| Compound | Space group | Functional | Reflectance at 450 nm [%] | Reflectance at 550 nm [%] | Reflectance at 633 nm [%] | Reflectance at 650 nm [%] |
|---|---|---|---|---|---|---|
| AgMgSr | P-62m | DFT-r2SCAN | 65 | 70 | 74 | 75 |
| SnSc2S | R-3m | DFT-r2SCAN | 49 | 57 | 59 | 59 |
| Ni5PdP2 | Immm | DFT-r2SCAN | 49 | 50 | 52 | 53 |
| Ga4AgLa5 | P4/mmm | DFT-r2SCAN | 60 | 61 | 62 | 62 |
| LaAsSe | P21/m | r2SCAN+rVV10 | 40 | 35 | 36 | 36 |
| Zn7Ir3 | C2/m | DFT-r2SCAN | 43 | 50 | 55 | 56 |
| Mg24Ho5 | I-43m | DFT-r2SCAN | 70 | 70 | 75 | 75 |
| InWNb6 | Pm-3 | DFT-r2SCAN | 60 | 63 | 62 | 63 |
| HfTiPdCu | P4mm | DFT-r2SCAN | 54 | 57 | 51 | 50 |
| Al2Sr4TlO9 | I4/mmm | DFT-r2SCAN | 11 | 7 | 13 | 12 |
| PtIr2W | Ama2 | DFT-r2SCAN | 60 | 58 | 57 | 57 |
| Al5Mn | P-62m | DFT-r2SCAN | 70 | 72 | 73 | 73 |
| Sn3Pt4CaSr2 | P-4m2 | DFT-r2SCAN | 36 | 55 | 52 | 50 |
| Ag2Au2Sb | P4/mbm | DFT-r2SCAN | 66 | 75 | 75 | 75 |
| Pt7TaSr2P3 | I-4m2 | DFT-r2SCAN | 47 | 47 | 49 | 50 |
| Sn4Ga3In8 | P-4m2 | DFT-r2SCAN | 88 | 87 | 87 | 87 |
| PdGa5 | I4/mcm | DFT-r2SCAN | 73 | 73 | 71 | 71 |
| In2Ni9W | P4/mmm | DFT-r2SCAN | 61 | 59 | 63 | 65 |
| CaSbSe2F | P4/nmm | r2SCAN+rVV10 | 46 | 43 | 53 | 54 |
| AuPtCa2 | P2_1/m | DFT-r2SCAN | 42 | 49 | 43 | 42 |
| Al4CuPdSr2 | Amm2 | DFT-r2SCAN | 46 | 44 | 49 | 52 |
| Au5Ag5Cu2 | C2/m | DFT-r2SCAN | 49 | 73 | 90 | 92 |
| Zn15Rh2La2 | R-3m | DFT-r2SCAN | 59 | 63 | 64 | 65 |
| IrLaSr | P2_1/m | DFT-r2SCAN | 39 | 38 | 40 | 42 |
| BiBa2Sb2 | Immm | r2SCAN+rVV10 | 48 | 46 | 47 | 48 |
| Au2ZrSc | Pm | DFT-r2SCAN | 44 | 52 | 54 | 54 |
| Ni5SrGe2 | Immm | DFT-r2SCAN | 50 | 58 | 62 | 63 |
| AlRh2La2 | Immm | DFT-r2SCAN | 50 | 47 | 48 | 49 |
| RhIn3 | Cmcm | DFT-r2SCAN | 58 | 54 | 53 | 54 |
| In3Ag2RhLa3 | P-62m | DFT-r2SCAN | 48 | 53 | 55 | 55 |
| ordered Ta0.2Nb0.8Mo | P4/mmm | DFT-r2SCAN | 56 | 53 | 57 | 58 |
| Ga3Ag4Sr2Ge | P-4m2 | DFT-r2SCAN | 63 | 68 | 74 | 74 |